Calculations on a free-standing (001) film of 8 cation layers cut from tetragonal (P42/nmc) Hf0.5Zr0.5O2 (indexed on a 3.6 × 3.6 × 5.2 Å cell, Hf and Zr in alternate planes, with 2 H2O taken up on each face per 26 Å² cell) with r2SCAN+rVV10 (remark: not checked against measurements; it may have no barrier to the lower form; sensitive to the arrangement of H; only metastable) yield a mean bond length of H2O with 2 nearest-neighbour cations at the face of lower vacuum energy of 2.47 angstrom and a mean Bader charge on H2O coordinated to 2 cations on the lower-vacuum-level side of -0.01 e.